DFT results

A F dopant on an O site in rutile iridium oxide (substituted fraction x = 1/16) was studied in r2SCAN meta-GGA, where its unit-cell parameter a equals 4.526 Å, its c-axis lattice parameter equals 3.187 Å, its average distance from the dopant site to its 3 nearest neighbors equals 2.087 Å and its relative change in volume per atom equals 1.106 %. Within DFT (PBE), a Sn dopant on a Ga site in trigonal GaIn5P5Sb (P3m1, #156) (substituted fraction x = 1/4) is found to have a unit-cell parameter a of 4.266 Å, a c-axis lattice parameter of 20.86 Å, an average distance from the dopant site to its 4 nearest neighbors of 2.664 Å and a relative change in volume per atom of 1.268 %. Within DFT (PBEsol), a N dopant on a C site (next to 4 Nb and 2 Ta) in tetragonal NbTa2C3 (I4/mmm, #139) (substituted fraction x = 1/15) is found to have a unit-cell parameter a of 3.138 Å, a c-axis lattice parameter of 13.32 Å, an average distance from the dopant site to its 6 nearest neighbors of 2.252 Å and a relative change in volume per atom of -0.250 %. Within r2SCAN meta-GGA, gamma-silicon nitride is found to have a unit-cell parameter a of 7.730 Å. Experimentally, Si3N4 (Fd-3m) has a = 7.738 Å (γ, spinel). Within DFT (PBE), orthorhombic VYSi2 (Pmc21, #26) is found to have a unit-cell parameter a of 3.759 Å, a lattice constant b of 5.382 Å, a c-axis lattice parameter of 6.894 Å, a mass density of 4.667 g cm⁻³, an average distance from each atom to its closest neighbor of 2.537 Å and a closest atom–atom distance of 2.380 Å. Within DFT (PBE), a Hf dopant on a W site in tetragonal Al5CuMoW (P4/mmm, #123) (substituted fraction x = 1/4) is found to have a unit-cell parameter a of 3.786 Å, a c-axis lattice parameter of 8.378 Å, an average distance from the dopant site to its 12 nearest neighbors of 2.774 Å and a relative change in volume per atom of 1.741 %. A Pd dopant on a Ti site in tetragonal zirconium titanate (I-4m2, #119) (substituted fraction x = 1/5) was studied in DFT (PBEsol), where its unit-cell parameter a equals 3.904 Å, its c-axis lattice parameter equals 10.11 Å, its average distance from the dopant site to its 6 nearest neighbors equals 2.008 Å and its relative change in volume per atom equals 0.520 %. Within DFT (PBEsol), trigonal Ga6PAs5 (P3m1, #156) is found to have a unit-cell parameter a of 3.962 Å and a c-axis lattice parameter of 19.61 Å.